Computed values

CuNO3 [R-3c], P substituting for N, 1 in 8
functional: HSE
calculated largest spacing between adjacent energy levels near the Fermi level: 1.366 eV
calculated highest occupied to lowest unoccupied eigenvalue gap: 1.366 eV

tetragonal scandium indium aluminum nitride Sc2InAlN4 [P4/mmm, tetragonal]
functional: HISS
calculated largest spacing between adjacent energy levels near the Fermi level: 2.640 eV
calculated highest occupied to lowest unoccupied eigenvalue gap: 2.640 eV